Simulation summary

Q: What does GGA-PBEsol give for the (100) surface plane of SrCaSb (strontium calcium antimonide) (#139) (film thickness 12.1 Å)?
A: The work function is 2.89 eV.